DFT results

A neutral Au vacancy (next to 8 Au, 2 Mg and 2 Zr) in MgZrAu6 [C2/m] (32-atom cell) was studied in TM, where its density of states within about 0.4 eV of the Fermi level equals 0.394 states/eV per atom.

Vac(Zr)^{0} (next to 2 Ge and 2 Si) in Ge1 Si1 Zr3 [C2/m] (30-atom cell) was studied in rev-vdW-DF2, where its density of states within about 0.4 eV of the Fermi level equals 0.690 states/eV per atom.